Computed values

r²SCAN+rVV10 and r²SCAN gives HgAsP (P3m1) a frequency of the most intense IR-active phonon of 340 cm^-1, an absolute infrared intensity of the most intense band of 14.7 km/mol, an infrared intensity sum of 15.7 km/mol and a largest ω_LO among the polar modes of 429 cm^-1.
r²SCAN and HSE06 gives Mg5MnS6 (C2/m) a frequency of the most intense IR-active phonon of 234 cm^-1, an absolute infrared intensity of the most intense band of 1594 km/mol, an infrared intensity sum of 6689 km/mol and a largest ω_LO among the polar modes of 397 cm^-1.
DFT (r2SCAN) gives Ta2O5 (Pbam) a frequency of the most intense IR-active phonon of 624 cm^-1, an absolute infrared intensity of the most intense band of 3407 km/mol, an infrared intensity sum of 11431 km/mol and a largest ω_LO among the polar modes of 1025 cm^-1.
DFT (r2SCAN) predicts that Mo2Sr5N7 (P-1) has a frequency of the most intense IR-active phonon of 694 cm^-1, an absolute infrared intensity of the most intense band of 2676 km/mol, an infrared intensity sum of 12795 km/mol and a largest ω_LO among the polar modes of 870 cm^-1.
r²SCAN+rVV10 and r²SCAN predicts that PdPb2Br6 (P21/c) has a frequency of the most intense IR-active phonon of 36 cm^-1, an absolute infrared intensity of the most intense band of 164 km/mol, an infrared intensity sum of 1043 km/mol and a largest ω_LO among the polar modes of 250 cm^-1.
r²SCAN+rVV10 and r²SCAN gives SI2O6 (C2/c) a frequency of the most intense IR-active phonon of 1023 cm^-1, an absolute infrared intensity of the most intense band of 2311 km/mol, an infrared intensity sum of 11978 km/mol and a largest ω_LO among the polar modes of 1148 cm^-1.
DFT (r2SCAN) predicts that RbBiO2 (C2/c) has a frequency of the most intense IR-active phonon of 225 cm^-1, an absolute infrared intensity of the most intense band of 1084 km/mol, an infrared intensity sum of 2192 km/mol and a largest ω_LO among the polar modes of 593 cm^-1.
r²SCAN+rVV10 and r²SCAN gives Al3InSb4 (P-43m) a frequency of the most intense IR-active phonon of 308 cm^-1, an absolute infrared intensity of the most intense band of 1293 km/mol, an infrared intensity sum of 1619 km/mol and a largest ω_LO among the polar modes of 331 cm^-1.
r²SCAN+U and HSE06 predicts that Ca2Mn2Si4O11(OH)4·2H2O (C2) has a frequency of the most intense IR-active phonon of 3021 cm^-1, an absolute infrared intensity of the most intense band of 7053 km/mol, an infrared intensity sum of 31220 km/mol and a largest ω_LO among the polar modes of 3757 cm^-1.
r²SCAN and HSE06 predicts that cuspidine-type Ga2Gd4O9 has a frequency of the most intense IR-active phonon of 298 cm^-1, an absolute infrared intensity of the most intense band of 1026 km/mol, an infrared intensity sum of 10947 km/mol and a largest ω_LO among the polar modes of 794 cm^-1.
DFT (r2SCAN) gives Ba2CaB2O6 (C2/m) a frequency of the most intense IR-active phonon of 1228 cm^-1, an absolute infrared intensity of the most intense band of 2534 km/mol, an infrared intensity sum of 8080 km/mol and a largest ω_LO among the polar modes of 1332 cm^-1.
r²SCAN+U and HSE06 predicts that ilmenite-type SnMnO3 has a frequency of the most intense IR-active phonon of 442 cm^-1, an absolute infrared intensity of the most intense band of 1023 km/mol, an infrared intensity sum of 3307 km/mol and a largest ω_LO among the polar modes of 648 cm^-1.
r²SCAN+rVV10 and r²SCAN gives α-GeS a frequency of the most intense IR-active phonon of 222 cm^-1, an absolute infrared intensity of the most intense band of 382 km/mol, an infrared intensity sum of 1027 km/mol and a largest ω_LO among the polar modes of 336 cm^-1.
DFT (r2SCAN) predicts that Al4C2SeS (I-4) has a frequency of the most intense IR-active phonon of 715 cm^-1, an absolute infrared intensity of the most intense band of 2506 km/mol, an infrared intensity sum of 7557 km/mol and a largest ω_LO among the polar modes of 838 cm^-1.
r²SCAN+rVV10 and HSE06 predicts that CoC4N2H4Cl2 (Cmmm) has a frequency of the most intense IR-active phonon of 1437 cm^-1, an absolute infrared intensity of the most intense band of 280 km/mol, an infrared intensity sum of 943 km/mol and a largest ω_LO among the polar modes of 3232 cm^-1.
DFT (r2SCAN) gives CsSO3F (P21/c) a frequency of the most intense IR-active phonon of 1280 cm^-1, an absolute infrared intensity of the most intense band of 666 km/mol, an infrared intensity sum of 2108 km/mol and a largest ω_LO among the polar modes of 1334 cm^-1.
DFT (r2SCAN) gives Ho2(C2O4)(HPO3)2·4H2O (P-1) a frequency of the most intense IR-active phonon of 3422 cm^-1, an absolute infrared intensity of the most intense band of 4404 km/mol, an infrared intensity sum of 22798 km/mol and a largest ω_LO among the polar modes of 3699 cm^-1.
r²SCAN and HSE06 predicts that CuAgF3 (P-1) has a frequency of the most intense IR-active phonon of 480 cm^-1, an absolute infrared intensity of the most intense band of 147 km/mol, an infrared intensity sum of 972 km/mol and a largest ω_LO among the polar modes of 551 cm^-1.
r²SCAN+rVV10 and r²SCAN gives Sr4SbNTe (Cmcm) a frequency of the most intense IR-active phonon of 321 cm^-1, an absolute infrared intensity of the most intense band of 1295 km/mol, an infrared intensity sum of 4559 km/mol and a largest ω_LO among the polar modes of 387 cm^-1.
r²SCAN+U and HSE06 gives MnMgF4 (P21/c) a frequency of the most intense IR-active phonon of 294 cm^-1, an absolute infrared intensity of the most intense band of 229 km/mol, an infrared intensity sum of 1568 km/mol and a largest ω_LO among the polar modes of 586 cm^-1.
DFT (r2SCAN) gives Mg11Ba6F34 (P-1) a frequency of the most intense IR-active phonon of 423 cm^-1, an absolute infrared intensity of the most intense band of 1036 km/mol, an infrared intensity sum of 12822 km/mol and a largest ω_LO among the polar modes of 586 cm^-1.
DFT (r2SCAN) predicts that metanatrolite (Al2Na2Si3O10) (C2) has a frequency of the most intense IR-active phonon of 956 cm^-1, an absolute infrared intensity of the most intense band of 1072 km/mol, an infrared intensity sum of 10212 km/mol and a largest ω_LO among the polar modes of 1134 cm^-1.
DFT (r2SCAN) gives BaGeN2 (Cmce) a frequency of the most intense IR-active phonon of 749 cm^-1, an absolute infrared intensity of the most intense band of 871 km/mol, an infrared intensity sum of 4012 km/mol and a largest ω_LO among the polar modes of 880 cm^-1.
r²SCAN+U and HSE06 predicts that Mn2Sr3O6 (I4/mmm) has a frequency of the most intense IR-active phonon of 546 cm^-1, an absolute infrared intensity of the most intense band of 3944 km/mol, an infrared intensity sum of 10386 km/mol and a largest ω_LO among the polar modes of 731 cm^-1.